DFT results

Task: estimate the PW91 result for GeCSi14 [Pm] (remark: doubtful: it includes the strain energy of another functional's geometry).
Answer: energy relative to the composition-weighted average of CSi7 and GeSi7 in their Pm forms 20.40 meV/atom